DFT results

crystal	space group	system	method	remark	ΔE_sub [eV]
Ta4W3	R-3m	vanadium-for-Ta substitution (next to 5 Ta and 3 W), 1 in 16	HSE06	-	0.0
TaVW4Mo2	P-4m2	Nb-for-Ta substitution (Nb(Ta)), 1 in 4	AM05	doubtful: it includes the strain energy of another functional's geometry	0.1
MgLaRu2Ge2	P4mm	Ag substituting for Ru, 1 in 8	r²SCAN+rVV10	-	1.6
BaMg2AuAg	I4mm	K-for-Ba substitution (K(Ba)), 1 in 5	rev-vdW-DF2	doubtful: it includes the strain energy of another functional's geometry	1.2
kesterite-type Cu2ZnGeTe4	-	In-for-Ge substitution (In(Ge)), 1 in 5	HSE06	doubtful: it includes the strain energy of another functional's geometry	-0.6
RuCu3Al4	P4/mmm	In substituting for Al, 1 in 16	rev-vdW-DF2	doubtful: it includes the strain energy of another functional's geometry	1.3
CaZnHf2N4	Cmcm	In-for-Zn substitution (In(Zn)), 1 in 4	r2SCAN	-	2.6
Hf3Zr2TaN6	P3m1	S-for-N substitution (S(N)) (site 5 of 6), 1 in 24	SevenNet-l3i5 (machine-learned potential)	-	1.7